First-principles data

At the r2SCAN+rVV10 level, interstitial N at the coincidence interface of NiAl(110) with two sheets of graphene (one solute atom per 1.04 nm², matched at 9:20 surface cells, rotated by 30°, graphene strained by 0.8% and -1.2%) (remark: the same calculation in r2SCAN missed its lab check; an idealized interface, with no sites tried inside the graphene) shows a Rice-Wang change in the work of separation per solute atom (negative if embrittling) (solute on the graphene fracture surface) of 4.79 eV and a change in the work of separation per area (solute on the graphene fracture surface) of 0.74 J/m².

According to rev-vdW-DF2, dissociation of adsorbed SiI3CH3 into SiI2CH3* and I* on Si-terminated TaSi2(10-12) has a Si-I distance in the transition state (breaking bond) of 2.81 Å, a magnitude of the transition state's imaginary frequency (rigid slab) of 64 cm-1, a net Bader charge on the adsorbate in the transition state of -0.22 e and a zero-point correction to the forward barrier of -0.02 eV.

According to ωB97X-D3(BJ), gaseous MoOF3 (name: trifluorooxomolybdenum) has a zero-point energy of 0.251 eV, a lowest harmonic wavenumber of 54 cm-1 and a highest harmonic wavenumber of 1118 cm-1.

According to PBE0-D3(BJ)//ωB97X-D3(BJ), the gas-phase dissociative electron attachment e⁻ + ZrCp(NMe2) → Zr(NMe2) + Cp⁻ (remark: not checked against measurements; a ground state's spin is unsure) has a thermochemical threshold energy at 0 K of 2.84 eV.

At the RPBE on rescaled r2SCAN geometries level, a free-standing 0.32 nm thick (11-20) film of Pd2Si in P-62m (5 atomic layers, unlike faces with the top one Pd-terminated and cut 0.44 Å above the next Pd layer, 300 K, current along [0001]) (remark: not checked against measurements) shows a ballistic conductance per width (Fermi level shifted by -0.2 eV) of 2.66 G₀/nm, a ballistic conductance per width (Fermi level shifted by -0.1 eV) of 2.37 G₀/nm, a ballistic conductance per width (Fermi level shifted by +0.1 eV) of 1.77 G₀/nm and a ballistic conductance per width (Fermi level shifted by +0.2 eV) of 2.15 G₀/nm.

According to RPBE + Boltzmann transport with electron-phonon scattering, CsCl-type LiAg (remark: the same calculation in r2SCAN missed its lab check) has a phonon-limited resistivity at 295 K of 7.35 μΩ cm and an electron mean free path at 295 K, as ρλ over the phonon-limited resistivity of 14.5 nm.

According to RPBE + a Boltzmann size-effect model, γ-TiAl in P4/mmm (averaged over orientations, single crystal with fully diffuse surfaces) (remark: not checked against measurements; its bulk resistivity comes from a calculation that missed its lab check) has a square-wire resistivity at 295 K (5 nm wide) of 39.6 μΩ cm, a square-wire resistivity at 295 K (10 nm wide) of 29.8 μΩ cm, a square-wire resistivity at 295 K (20 nm wide) of 24.9 μΩ cm and a square-wire resistivity at 295 K (50 nm wide) of 22.1 μΩ cm.

According to optB88-vdW//rev-vdW-DF2, the H-transfer step from adsorbed CH3CH2NHCH3 to the Ir(111) surface, CH3CH2NHCH3* → CH3CHNHCH3* + H* (remark: not checked against measurements) has a reaction energy (each species adsorbed separately) of -0.29 eV.

According to r2SCAN, an O atom (bonded to 3 Ga; 2.83 Å from the defect) at an O vacancy holding one H (charge -1; as H on metal; the missing O was bonded to 3 Ga; nearest metals Ga at 1.3 Å, Ga at 1.6 Å, Ga at 2.6 Å, Ga at 3.5 Å and Ga at 3.5 Å) in amorphous Ga2O3 (remark: not checked against measurements; a learned potential made the glass; metals trap two of the electrons, and in HSE06 such forms are almost never as stable as charge +1; without the cell's charged background, about 0.2 eV higher per unit of positive charge; with the core hole its sign may differ) has an initial-state O 1s binding-energy shift (relative to its element's mean in the defect-free film) of -0.85 eV and an initial-state O 1s binding-energy shift (relative to the same atom without the defect) of -0.41 eV.

At the ωB97M-V/C-PCM//B3LYP-D4 level, the aqueous reaction H3PO4 + Si(OH)(OSiH3)2(NHSiH3) → SiH3(NH2) + Si(OH)(OSiH3)2(OP(O)(OH)2) (undissociated molecules at 1 mol/L in pure water, no explicit solvent) (remark: checked against only a few measurements) shows a Gibbs energy of reaction at 25 °C of -32.8 kJ/mol.

According to HSE06 on r2SCAN geometries, a Zn atom (bonded to 5 O at 1.99 to 2.09 Å) in amorphous In-Ga-Zn oxide (In:Ga:Zn = 10:1:1) (defect-free, quenched sample 4) (remark: such values missed their lab check; a learned potential made the glass) has a quadrupole coupling C_Q of ⁶⁷Zn of 20.3 MHz.

At the PW6B95-D3(BJ)//ωB97X-D3(BJ) level, the gas-phase reaction HCl + SiF(OSiH3)3 → HF + SiCl(OSiH3)3 (second reactant: a molecular model of a fluoride; surface modeled: silica) (remark: not checked against measurements) shows a reaction enthalpy at 298 K of 53.3 kJ/mol.